Calculated properties

Crystal; Space group; Case; Theory; Remark; Surface energy [J/m2]
NaSO4; P-1; (001) surface, 17.3 Å film; PBEsol; -; 0.21
BaMgAg; P4/nmm, tetragonal; (100) facet, 7.0 Å thin film; SevenNet-l3i5 (machine-learned potential); -; 0.34
Al₃PAs₂; P6₃mc, hexagonal; (101̄0) facet, 3.4 Å thin film; PBEsol; -; 0.65
Pd5Se2; C2/c; (001) surface, 8.2 Å film; PBEsol; -; 1.00
NiAlGe; F-43m; (110) surface, 3.9 Å film; MACE-MPA-0 (machine-learned potential); -; 1.22
Cr₂AgS₄; C2/m, monoclinic; (001) facet, 5.3 Å thin film; r2SCAN; doubtful: it includes the strain energy of another functional's geometry; 1.24
Sr2Au3Ga6; P-62m; (10-10) surface, 13.6 Å film; MACE-MPA-0 (machine-learned potential); -; 0.70
MgMo₂Si₂; P4/mbm, tetragonal; (100) facet, 13.2 Å thin film; LDA; doubtful: it includes the strain energy of another functional's geometry; 2.70
AuCu₃; I4/mmm, tetragonal; (100) facet, 3.7 Å thin film; r2SCAN; -; 1.53
Cs₂HfCl₄Br₂; C2/m, monoclinic; (001) facet, 12.2 Å thin film; PBEsol; -; 0.04
ordered K₀.₆Na₀.₄I; Immm, orthorhombic; (010) facet, 3.4 Å thin film; HSE06; -; 0.10
Ca₃AuIn₃Ge₂; P6̄2m, hexagonal; (101̄0) facet, 6.3 Å thin film; HSE06; doubtful: it includes the strain energy of another functional's geometry; 0.93
RbIrTe₂; R3̄m, rhombohedral; (112̄0) facet, 10.3 Å thin film; HSE06; doubtful: it includes the strain energy of another functional's geometry; 0.56
Zr₂TiAl₃; P6₃/mmc, hexagonal; (101̄0) facet, 14.0 Å thin film; HSE03; doubtful: it includes the strain energy of another functional's geometry; 1.73
Sc4InBiN2; P-6m2; (11-20) surface, 4.9 Å film; PBEsol; -; 1.45
ZrCuAl; P6̄m2, hexagonal; (112̄0) facet, 8.4 Å thin film; HSE06; doubtful: it includes the strain energy of another functional's geometry; 1.96
CaCo₂BP; I4mm, tetragonal; (100) facet, 7.2 Å thin film; HSE06; doubtful: it includes the strain energy of another functional's geometry; 1.98
SnHgS₂; P3̄m1, trigonal; (101̄0) facet, 12.6 Å thin film; SOGGA; doubtful: it includes the strain energy of another functional's geometry; 0.29
bismuth trioxide (Bi₂O₃); Pbcn, orthorhombic; (010) facet, 7.8 Å thin film; r2SCAN; -; 0.27
ordered InP₀.₆Sb₀.₄; C2, monoclinic; (100) facet, 4.8 Å thin film; LDA; doubtful: it includes the strain energy of another functional's geometry; 0.88
AmOCl; P4/nmm; (100) surface, 3.9 Å film; r2SCAN; doubtful: it includes the strain energy of another functional's geometry; 0.43
samarium niobate (SmNbO₄); C2/c, monoclinic; (010) facet, 5.5 Å thin film; PBEsol; -; 1.14
BeCdSe2; Pna21; (100) surface, 10.1 Å film; PBEsol; -; 0.39
Ba₂Se₃; I4₁md, tetragonal; (110) facet, 10.7 Å thin film; r2SCAN; -; 0.39